formula  system  functional  remark  result
CH3 adsorbed on Si-terminated CoSi2(111) precovered with 4.0 (Cp) per nm²  1.49 nm² cell  rev-vdW-DF2  the layer has a lower arrangement that the search missed  smallest bond length between C of the adsorbate and Si of the surface 1.91 Å; smallest bond length between C of the adsorbate and Co of the surface 2.30 Å; smallest bond length between H of the adsorbate and Co of the surface 1.80 Å; longest carbon-hydrogen bond length in the adsorbate 1.16 Å
CH2CCH on the Mo/Si-terminated (110) surface of tetragonal MoSi2  -  rev-vdW-DF2  -  smallest bond length between C of the adsorbate and Si of the surface 1.85 Å; smallest bond length between C of the adsorbate and Mo of the surface 2.24 Å; longest carbon-hydrogen bond length in the adsorbate 1.10 Å; d(C–C) in the adsorbate 1.42 Å
CH3C(O)CHCCH2 adsorbed on Si-terminated IrSi(011) (axes b < a < c) precovered with 15.3 Si per nm²  1.57 nm² cell  rev-vdW-DF2  the surface itself rearranges; the layer is metastable  smallest bond length between C of the adsorbate and Si of the surface 1.93 Å; smallest bond length between O of the adsorbate and Si of the surface 1.69 Å; longest intra-adsorbate C-C bond length 1.52 Å; intramolecular C–O bond length of the adsorbed species 1.48 Å